{"formula": "O dangling bond (backed by one Si) near the interface of SiO2 on Si(001)", "case": "at a depth of 4.0 Å in amorphous SiO₂ from interface 1", "xc": "hybrid DFT (HSE06)", "remark": "one site in one model", "net spin magnetic moment in charge state -1 [Bohr magnetons]": 0.00, "shortest bond length of the O atom, to Si, charge state -1 [Å]": 1.584, "IAO charge of the O atom, charge state -1 [e]": -0.94}